With HSE06+D3, we obtain for orthorhombic AgSi2As3 (Cmc21, #36) a net magnetization of 0.00 Bohr magnetons per atom. Calculations on hexagonal Sc5Ge3 (P63/mcm, #193) with r2SCAN meta-GGA yield a net magnetization of 0.00 Bohr magnetons per atom. With r2SCAN meta-GGA, we obtain for hexagonal V3WN4 (P-6m2, #187) a net magnetization of 0.00 Bohr magnetons per atom. Calculations on RbBa3Ca12Nb16O48 (Pmmm) with r2SCAN meta-GGA yield a net magnetization of 0.00 Bohr magnetons per atom. With r2SCANh, we obtain for LiNb3O8 (P21/c) a net magnetization of 0.00 Bohr magnetons per atom. With r2SCAN meta-GGA, we obtain for SrLu2H4O2 (I4/mmm) a net magnetization of 0.00 Bohr magnetons per atom. With r2SCAN meta-GGA, we obtain for monoclinic MnCoP8 (C2/c, #15) a net magnetization of 0.00 Bohr magnetons per atom. Calculations on rhombohedral Fe2Cr3O12 (R-3, #148) with r2SCAN+U yield a net magnetization of 0.00 Bohr magnetons per atom. Calculations on monoclinic AgGa2Si2AsP4 (C2, #5) with r2SCAN meta-GGA yield a net magnetization of 0.00 Bohr magnetons per atom. Calculations on Zn3Mn5O8 (P1) with r2SCAN+U yield a net magnetization of 0.31 Bohr magnetons per atom. Calculations on trigonal Pt2Ga2Al (P-3m1, #164) with r2SCAN meta-GGA yield a net magnetization of 0.00 Bohr magnetons per atom. With r2SCAN meta-GGA, we obtain for orthorhombic Fe2Co7Al2B8 (Imm2, #44) (remark: the magnetic order is undecided) a net magnetization of 0.00 Bohr magnetons per atom. With r2SCAN+rVV10, we obtain for YTa3S6 (P6322) a net magnetization of 0.00 Bohr magnetons per atom. Calculations on tetragonal Bi2ZrO4Cl2 (I4/mmm, #139) with r2SCAN meta-GGA yield a net magnetization of 0.00 Bohr magnetons per atom. Calculations on tetragonal CuMnS2 (I-42d, #122) with r2SCAN meta-GGA yield a net magnetization of 1.00 Bohr magnetons per atom. With r2SCAN+rVV10, we obtain for triclinic Ag2Mg5Cd3I18 (P1, #1) a net magnetization of 0.00 Bohr magnetons per atom. Calculations on YFeO3 (R3c) with r2SCAN+U yield a net magnetization of 0.00 Bohr magnetons per atom. With rev-vdW-DF2, we obtain for BiInTe (Pnma) a net magnetization of 0.00 Bohr magnetons per atom. With HSE06+D3, we obtain for hexagonal CeOBr2 (P63/mmc, #194) a net magnetization of 0.00 Bohr magnetons per atom. Calculations on L12 ScAl3 (Pm-3m) with r2SCAN meta-GGA yield a net magnetization of 0.00 Bohr magnetons per atom. Calculations on trigonal Lu2PtO2 (P-3m1, #164) with r2SCAN+rVV10 yield a net magnetization of 0.00 Bohr magnetons per atom. Calculations on trigonal GeSiTe3 (P-31m, #162) with r2SCAN+D4 yield a net magnetization of 0.00 Bohr magnetons per atom. With r2SCAN+rVV10, we obtain for rhombohedral yttrium sulfide (Y2S3) (R-3c, #167) a net magnetization of 0.00 Bohr magnetons per atom. Calculations on Al3SbTe3 (Pmm2) with r2SCAN+rVV10 yield a net magnetization of 0.00 Bohr magnetons per atom. With r2SCAN+U+rVV10, we obtain for AlMoF6 (R-3) (remark: the magnetic order is undecided) a net magnetization of 0.38 Bohr magnetons per atom. Calculations on orthorhombic NaCaBr3Cl2 (Pnma, #62) with r2SCAN meta-GGA yield a net magnetization of 0.00 Bohr magnetons per atom. With r2SCAN meta-GGA, we obtain for Chevrel-phase MgMo3Se4 (P-1, #2) a net magnetization of 0.00 Bohr magnetons per atom. Calculations on beta-cadmium diphosphide (P43212, #96) with r2SCAN meta-GGA yield a net magnetization of 0.00 Bohr magnetons per atom. Calculations on monoclinic BNH (C2/m, #12) with r2SCAN+rVV10 yield a net magnetization of 0.00 Bohr magnetons per atom. Calculations on rhombohedral BaLaScZrO6 (R3, #146) with r2SCAN meta-GGA yield a net magnetization of 0.00 Bohr magnetons per atom. Calculations on monoclinic Li2Y2MgHfZr3N8 (Cm, #8) with r2SCAN meta-GGA yield a net magnetization of 0.00 Bohr magnetons per atom. With r2SCAN+rVV10, we obtain for Sr2PtCuSb2 (P-6m2) a net magnetization of 0.00 Bohr magnetons per atom.